{"formula": "LuTiO3Cl", "sg": "C2/m", "case": "+0.8% biaxial strain in the (010) plane", "xc": "PET-MAD-S 1.6 (machine-learned potential)", "volume [A^3/atom]": 15}
{"formula": "CuBiH4", "sg": "Cmmm", "xc": "PBE+D3(BJ)", "DOS near E_F (about ±0.2 eV) [states/eV per atom]": 0.219}